Computed values

Compound; Symmetry; System; Method; Remark; Result
Zr15TaO32; P1, triclinic; -; PBE0; the magnetic order is undecided; "largest atomic moment 0.35 μB; magnetisation 0.02 T"
SrAcCrO4; I4mm, tetragonal; -; DFT-r2SCAN; -; "largest atomic moment 2.31 μB; magnetisation 0.00 T; lead of parallel spins over the best other order -92 meV per magnetic atom"
La2NiRh; Amm2, orthorhombic; -; DFT-r2SCAN; -; bulk modulus 69 GPa
BaV4O9; P2/c, monoclinic; (100)-oriented surface; r²SCAN+U; -; adsorption energy of H on an anion -0.58 eV
B1 calcium selenide; -; -; r²SCAN+rVV10; -; net moment 0.0 μB per atom
Zr3Ru; P4/mmm; -; DFT-r2SCAN; -; energy of formation -0.3 eV per atom
BaSrNdSbO6; F-43m, cubic; (100)-oriented surface; DFT-r2SCAN; -; surface energy 1.1 J/m²
zinc silicate-III; Pnma, orthorhombic; (100)-oriented surface; DFT-r2SCAN; -; surface energy 1.0 J/m²
NaBa8Ag7Te8F8; I-4m2, tetragonal; (114)-oriented surface; r²SCAN+rVV10; -; surface energy 0.6 J/m²
niobium triselenide (NbSe3); P21/m, monoclinic; -; r²SCAN+rVV10; -; net moment 0.0 μB per atom
Zn2Si2AsP3; C2, monoclinic; -; DFT-HSE06; -; calculated band gap 1.9 eV
Pt4SeS3; P-4m2; -; DFT-r2SCAN; -; net moment 0.0 μB per atom